{"compound": "As for Ge in plane 5 (site 3, with 2 Ge and 2 Si as neighbours) at a contact of amorphous Ti0.50(Si,Ge)0.50 on Si0.5Ge0.5, sample 22", "method": "HSE06+SOC", "segregation energy from the bulk [eV]": -0.437, "shift of the electron barrier [eV]": -0.857}
{"compound": "sample 1 of Si0.5Ge0.5 contacted by amorphous Ti0.62(Si,Ge)0.38 with the Si atom at site 1 of plane 3 (adjacent to 2 Ge and 2 Si) replaced by B", "method": "r²SCAN (VASP, relaxed)", "segregation energy from the bulk [eV]": -0.093, "shift of the electron barrier [eV]": 0.444, "volume added by the dopant [Å³]": -12.0}
{"compound": "interstitial Sb in the amorphous film of an a-Ti0.50Si0.50/Si contact (site 1, 2 Ti and 7 Si neighbors, wide sample 2)", "method": "r²SCAN (VASP, relaxed)", "segregation energy from the bulk [eV]": -0.69, "shift of the electron barrier [eV]": 0.0855, "volume added by the dopant [Å³]": 8.68}
{"compound": "Sb for Si in plane 4 (site 1, with 1 Ge and 3 Si as neighbours) at a contact of amorphous Ti0.50(Si,Ge)0.50 on Si0.5Ge0.5, wide sample 6", "method": "r²SCAN (VASP, relaxed)", "segregation energy from the bulk [eV]": -0.616, "shift of the electron barrier [eV]": -0.410, "volume added by the dopant [Å³]": 10.9}
{"compound": "Al substituting for Si in atomic layer 2 of the interface between amorphous Ti0.50Si0.50 and Si (site 1, coordinated by 1 Ti and 4 Si, sample 11)", "method": "r²SCAN (VASP, relaxed)", "segregation energy from the bulk [eV]": -1.21, "shift of the electron barrier [eV]": 0.0642, "volume added by the dopant [Å³]": -0.386}
{"compound": "As for Si in plane 1 (site 1, with 3 Ti and 3 Si as neighbours) at a contact of amorphous Ti0.50Si0.50 on Si, sample 26", "method": "PET-MAD (a learned potential, unrelaxed)", "segregation energy from the bulk [eV]": 0.00826}
{"compound": "B for Si in plane 2 (site 2, with 1 Ti and 4 Si as neighbours) at a contact of amorphous Ti0.50Si0.50 on Si, sample 26", "method": "r²SCAN (VASP, relaxed)", "segregation energy from the bulk [eV]": -0.786, "shift of the electron barrier [eV]": 0.0898, "volume added by the dopant [Å³]": -13.3}
{"compound": "S_Si in the film at the a-Ti0.50Si0.50/Si interface (wide sample 5, site 1, coordination: 3 Ti, 3 Si)", "method": "PET-MAD (a learned potential, unrelaxed)", "segregation energy from the bulk [eV]": -1.93}
{"compound": "P for Si in plane 2 (site 1, with 3 Ge and 1 Si as neighbours) at a contact of amorphous Ti0.50(Si,Ge)0.50 on Si0.5Ge0.5, sample 4", "method": "r²SCAN (VASP, relaxed)", "segregation energy from the bulk [eV]": -0.567, "shift of the electron barrier [eV]": -0.202, "volume added by the dopant [Å³]": 0.200}
{"compound": "In substituting for Si in plane 2 (site 1, 4 Si neighbors) at the a-Ti0.33Si0.67/Si interface, sample 2", "method": "PET-MAD (a learned potential, unrelaxed)", "segregation energy from the bulk [eV]": 0.33}
{"compound": "Se_Si in the film at the a-Ti0.50Si0.50/Si interface (wide sample 4, site 3, coordination: 7 Ti, 3 Si)", "method": "PET-MAD (a learned potential, unrelaxed)", "segregation energy from the bulk [eV]": -0.102}
{"compound": "Ga substituting for Ge in the amorphous layer at the Ti0.50(Si,Ge)0.50/Si0.5Ge0.5 interface (site 3, coordinated by 4 Ti, 2 Ge and 1 Si, sample 4)", "method": "HSE06 (our DFT code, unrelaxed)", "segregation energy from the bulk [eV]": -0.538, "shift of the electron barrier [eV]": 0.0462}
{"compound": "In substituting for Si in plane 4 (site 4, 4 Si neighbors) at the a-Pt0.50Si0.50/Si interface, sample 3", "method": "r²SCAN (VASP, relaxed, k points: 4, spin orbit: False)", "segregation energy from the bulk [eV]": -0.306, "shift of the electron barrier [eV]": -0.153, "volume added by the dopant [Å³]": 9.66}
{"compound": "Se-doped a-Ti0.50(Si,Ge)0.50/Si0.5Ge0.5 contact (wide sample 4, dopant on Si site 5 in plane 1, with 4 Ti and 2 Si nearest neighbours)", "method": "r²SCAN (VASP, relaxed)", "segregation energy from the bulk [eV]": -1.70, "shift of the electron barrier [eV]": 0.0208, "volume added by the dopant [Å³]": 8.79}
{"compound": "P substituting for Si in atomic layer 2 of the interface between amorphous Ti0.50Si0.50 and Si (site 1, coordinated by 1 Ti and 4 Si, sample 7)", "method": "r²SCAN (VASP, relaxed)", "segregation energy from the bulk [eV]": -0.362, "shift of the electron barrier [eV]": -0.194, "volume added by the dopant [Å³]": -2.27}
{"compound": "As substituting for Si in atomic layer 1 of the interface between amorphous Co0.50Si0.50 and Si (site 1, coordinated by 1 Co and 3 Si, sample 2)", "method": "r²SCAN (VASP, relaxed)", "segregation energy from the bulk [eV]": -0.841, "shift of the electron barrier [eV]": -0.206, "volume added by the dopant [Å³]": 4.09}
{"compound": "sample 13 of Si0.5Ge0.5 contacted by amorphous Ti0.50(Si,Ge)0.50 with the Si atom at site 1 of plane 2 (adjacent to 1 Ge and 3 Si) replaced by Sn", "method": "PET-MAD (a learned potential, unrelaxed)", "segregation energy from the bulk [eV]": 0.0633}
{"compound": "As substituting for Si in plane 2 (site 1, 4 Si neighbors) at the a-Pt0.50Si0.50/Si interface, sample 2", "method": "r²SCAN (VASP, relaxed, spin orbit: False)", "segregation energy from the bulk [eV]": -0.896, "shift of the electron barrier [eV]": -0.348, "volume added by the dopant [Å³]": 4.07}
{"compound": "B for Si in plane 3 (site 2, with 4 Si as neighbours) at a contact of amorphous Ni0.50Si0.50 on Si, sample 1", "method": "HSE06+SOC", "segregation energy from the bulk [eV]": -0.543, "shift of the electron barrier [eV]": 0.398}
{"compound": "sample 7 of Si0.5Ge0.5 contacted by amorphous Ti0.50(Si,Ge)0.50 with the Si atom at site 1 of plane 1 (adjacent to 2 Ge and 2 Si) replaced by In", "method": "PET-MAD (a learned potential, unrelaxed)", "segregation energy from the bulk [eV]": -0.121}
{"compound": "sample 4 of an amorphous Ti0.33Si0.67 contact to Si with C inserted in a void within the film (site 3, without neighbours)", "method": "r²SCAN (VASP, relaxed)", "segregation energy from the bulk [eV]": -0.0516, "shift of the electron barrier [eV]": -0.207, "volume added by the dopant [Å³]": 3.83}